Computed values

Q: What does vdW-DF-C09 give for Ta2WB6 (space group R-3m) (-1% [11-20] uniaxial strain)?
A: The density of electronic states g(E) within roughly 0.2 eV on either side of the Fermi level is 0.354 states/eV per atom.

Task: estimate the DFT (PBEsol) result for Co3FeNi4 (space group Cm).
Answer: density of electronic states g(E) within roughly 0.2 eV on either side of the Fermi level 1.082 states/eV per atom, spin polarization ratio near the Fermi energy -68.57 % and highest spin moment of any atom 2.535 μ_B

Q: What does HSE06 hybrid DFT give for Sc3BiO (space group Pm-3m)?
A: The density of electronic states g(E) within roughly 0.2 eV on either side of the Fermi level is 0.854 states/eV per atom.

Q: What does r2SCAN meta-GGA give for NiAg2 (space group C2/m) (at 16 GPa)?
A: The density of electronic states g(E) within roughly 0.2 eV on either side of the Fermi level is 0.546 states/eV per atom, the spin polarization ratio near the Fermi energy is -38.15 % and the highest spin moment of any atom is 0.413 μ_B.